DFT results

A Zn atom (bonded to 5 O; 2.65 Å from the defect) at interstitial H (charge +1; as a hydroxyl; nearest metals Ga at 2.6 Å, Zn at 2.7 Å, In at 2.7 Å, In at 3.0 Å and In at 3.0 Å) in a-InGaZnO4 model prepared by cooling at 270 K/ps was studied in HSE06 on r2SCAN geometries (remark: such values missed their lab check; a learned potential made the glass; includes a lasting rearrangement of the glass), where its quadrupole coupling C_Q of ⁶⁷Zn equals 16.7 MHz.

Within r2SCAN+rVV10, a shorted ZrO2-based FeCAP (Pca21 phase, (111) orientation) with NiSi2(111) electrodes terminated by silicon (6 cation planes thick, fluorite-type NiSi2 strained to fit the film, abrupt single-domain model, polarization counted from cubic fluorite, planes counted from the interface that the polarization points away from) (remark: not checked against measurements; the electrode is strained by up to 5.6%) is found to have a density of states at the Fermi level in cation plane 1 of 0.054 per eV per cation, a density of states at the Fermi level in cation plane 2 of 0.0044 per eV per cation, a density of states at the Fermi level in cation plane 3 of 0.00029 per eV per cation, a density of states at the Fermi level in cation plane 4 of 0.00022 per eV per cation, a density of states at the Fermi level in cation plane 5 of 0.0041 per eV per cation and a density of states at the Fermi level in cation plane 6 of 0.060 per eV per cation.

Within r2SCAN, the F_Cu + O_i defect complex in Cu (Fm-3m, #225) (periodic simulation cell of 108 sites) (remark: not checked against measurements; the interaction reaches far, so further shells and periodic images may matter; only an order of magnitude, with no vibrational entropy) is found to have a log10 of the equilibrium pairing constant (the pairs' concentration over the product of the lone atoms', all per host atom, in dilute solution at 100 °C) of 9.7 and a log10 of the equilibrium pairing constant (the pairs' concentration over the product of the lone atoms', all per host atom, in dilute solution at 400 °C) of 5.1.

Within scalar-relativistic r2SCAN, the F + Mg system (two neutral atoms in free space) (classical trajectories on the repulsive branch of the lowest potential curve found, Mg impinging on stationary F, laboratory impact energy) (remark: not checked against measurements) is found to have a nuclear stopping cross section (at 228 eV) of 236 eV Å², a nuclear stopping cross section (at 684 eV) of 343 eV Å², a nuclear stopping cross section (at 2279 eV) of 484 eV Å² and a nuclear stopping cross section (at 6838 eV) of 569 eV Å².

the gas-phase ligand exchange WCl6 + Al(CH3)3 → W(CH3)Cl5 + Al(CH3)2Cl was studied in r2SCAN-D4//ωB97X-D3(BJ) (remark: not checked against measurements), where its reaction enthalpy at 298 K equals -43.4 kJ/mol.

Within HSE06, interstitial O near the interface of amorphous HfO2 on amorphous InGaZn4O7 (7.1 Å into the amorphous InGaZn4O7 from interface 1, bonded to 1 In + 1 O + 1 Zn at charge 0, bonded to 1 Ga + 1 In + 1 Zn at charge -2) (remark: one site in one model) is found to have a net spin moment (charge state 0) of 0.00 μB, a length of the O atom's shortest bond, to O (charge state 0) of 1.456 Å and an intrinsic atomic orbital (IAO) charge of the O atom (charge state 0) of -0.58 e.

An O atom (bonded to 1 Ga and 2 Zn; 2.92 Å from the defect) at an O vacancy (charge 0; the missing O was bonded to 2 Ga and 1 Zn; nearest metals Ga at 1.5 Å, Ga at 1.6 Å, Zn at 2.0 Å, Zn at 2.7 Å and Zn at 3.6 Å) in gallium zinc oxide (amorphous, 1 Ga per 2 Zn) was studied in LAK on r2SCAN geometries (remark: such values missed their lab check; a learned potential made the glass), where its quadrupole coupling C_Q of ¹⁷O equals 5.01 MHz.

Within ωB97X-D3(BJ), the ligand redistribution RuF5(g) + Al(CH3)3(g) → Ru(CH3)F4(g) + Al(CH3)2F(g) is found to have a Ru-C distance (new bond in the first product) of 2.02 Å, a Ru-C Mayer bond order (new bond in the first product) of 1.04, a Hirshfeld charge on the Ru in the first product of 0.89 e, a Al-F distance (new bond in the second product) of 1.67 Å, a Al-F Mayer bond order (new bond in the second product) of 1.06 and a Hirshfeld charge on the Al in the second product of 0.65 e.

Within ωB97X-D3(BJ), the entrance-channel complex of the gas-phase PtF6 + AlCl3 → PtClF5 + AlCl2F exchange reaction (spin triplet) is found to have an entropy at 298 K and 1 bar relative to the separated reactants of -150.5 J/(mol K), a F-Al distance (additional bond between the two reactants) of 1.80 Å, a total Hirshfeld charge on the first reactant's atoms of -0.57 e and a net spin population on the first reactant's atoms of 0.00.

the reaction BH* → B* + H* on Ru(0001) was studied in r2SCAN+rVV10//rev-vdW-DF2 (remark: not checked against measurements), where its reaction energy (each species adsorbed separately) equals -0.19 eV.

Within r2SCAN-D4/SMD//B3LYP-D4, neutral Si–O bond hydrolysis in Si(OH)2F–OSiH3 (SiO2 cluster model) in water (competing associative path, not the lowest found, 3 extra explicit waters, pure water) (remark: this method missed its lab check) is found to have a Gibbs energy barrier at 25 °C (largest rise from the reactants or any minimum reached first) of 55.2 kJ/mol.

Within PW6B95-D3(BJ)//ωB97X-D3(BJ), the gas-phase ligand exchange SiH3N(CH3)2 + Al(N(CH3)2)3 → SiH2(N(CH3)2)2 + AlH(N(CH3)2)2 (remark: not checked against measurements; the saddle lies below the separated products; a lower saddle may exist) is found to have an activation enthalpy at 298 K (from separated reactants, singlet path) of -14.4 kJ/mol.